- KTlAu2I4 (No. 23), -3.6% (010) biaxial strain, out-of-plane dimension fixed: MN12-SX computed band gap 3.36 eV
- Ga5Al2N7 (No. 44), Imm2 ordering, 43% unlike pairs: DFT (r2SCAN) ΔE relative to the Imm2 ordered structure (29% unlike pairs) -1.444 meV atom⁻¹